Crystal	Symmetry	Method	Volume [Å³/atom]
Li<sub>3</sub>Ce<sub>2</sub>NpSe<sub>6</sub>	C2/m, no. 12	DFT-r2SCAN	25.2
RhPt<sub>3</sub>B	Immm, no. 71	DFT-r2SCAN	13.7